Computed values

YFrSe2 (R-3m) (uniaxial strain ε = -1.6% along [11-20]) was studied in hybrid DFT (HSE06), where its mean transverse strain equals 0.375 %. WZ AlAs (uniaxial strain ε = +2.4% along [0001]) was studied in DFT (r2SCAN), where its mean transverse strain equals -0.408 %. Sn2ScLiO6 (R3) (uniaxial strain ε = -2.4% along [0001]) was studied in hybrid DFT (HSE06), where its mean transverse strain equals 0.608 %. NiSiO3 (R-3) (uniaxial strain ε = -2.25% along [0001]) was studied in hybrid DFT (HSE06), where its mean transverse strain equals 0.465 %. Within DFT (r2SCAN), Mg2CaP2 (P-3m1) (uniaxial strain ε = -1.2% along [0001]) is found to have a mean transverse strain of 0.212 %. alpha-Ga2O3 (uniaxial strain ε = +4.5% along [1-100]) was studied in DFT (r2SCAN), where its mean transverse strain equals -1.308 %. Within DFT (r2SCAN), NiIr2 (P-3m1) (uniaxial strain ε = -2% along [11-20]) is found to have a mean transverse strain of 0.510 %. Al3MnTiHf2 (P6mm) (uniaxial strain ε = +1% along [11-20]) was studied in DFT (r2SCAN) (remark: doubtful), where its mean transverse strain equals -0.200 %. Within DFT (r2SCAN), B3N2As (I-4m2) (uniaxial strain ε = -1.2% along [001]) is found to have a mean transverse strain of 0.255 %. Within r2SCAN+rVV10, Bi4SeTe5 (R-3m) (+1.6% uniaxial strain along [1-100]) is found to have a mean transverse strain of -0.542 %. Within r2SCAN+D3(BJ), 3R-MoS2 (R3m) (uniaxial strain ε = +2% along [0001]) is found to have a mean transverse strain of -0.078 %. Within r2SCAN+rVV10, Mo4STe7 (P3m1) (-1% uniaxial strain along [0001]) is found to have a mean transverse strain of 0.074 %. In2ScYN4 (P4mm) (uniaxial strain ε = -2% along [001]) was studied in DFT (r2SCAN), where its mean transverse strain equals 0.670 %. Within DFT (PBEsol), Mg2SrAs2 (P-3m1) (uniaxial strain ε = +4.5% along [0001]) is found to have a mean transverse strain of -0.783 %. PdSrSb (P-6m2) (uniaxial strain ε = +1% along [1-100]) was studied in DFT (r2SCAN), where its mean transverse strain equals -0.361 %. Within hybrid DFT (HSE06), AgLi2LaP2 (P-3m1) (-3% uniaxial strain along [0001]) is found to have a mean transverse strain of 0.646 %. Within r2SCAN+D3(BJ), 1T-SnS2 (uniaxial strain ε = +0.8% along [11-20]) is found to have a mean transverse strain of -0.207 %. Within DFT (r2SCAN), omega-phase Nb (uniaxial strain ε = +3% along [1-100]) is found to have a mean transverse strain of -0.908 %. BeTe (P42/mnm) (uniaxial strain ε = -1% along [110]) was studied in DFT (r2SCAN), where its mean transverse strain equals 0.298 %. Within DFT (r2SCAN), LiNbO3-type TiMgO3 (R3c) (uniaxial strain ε = +2% along [11-20]) is found to have a mean transverse strain of -0.535 %. Within DFT (r2SCAN), GaCo3Sc2 (R-3m) (uniaxial strain ε = -0.5% along [1-100]) is found to have a mean transverse strain of 0.146 %. Within DFT (r2SCAN), calcite-type MgCO3 (uniaxial strain ε = -1.5% along [1-100]) is found to have a mean transverse strain of 0.418 %. Al2AuAgO4 (P-6m2) (uniaxial strain ε = +1% along [0001]) was studied in DFT (r2SCAN), where its mean transverse strain equals -0.192 %. TlHF2 (R-3m) (+1% uniaxial strain along [0001]) was studied in DFT (r2SCAN), where its mean transverse strain equals -0.517 %.